Simulation summary

compound; symmetry; method; magnetic moment [μB per atom]
LiRuF₆; R3̄, #148; DFT (r2SCAN); 0.00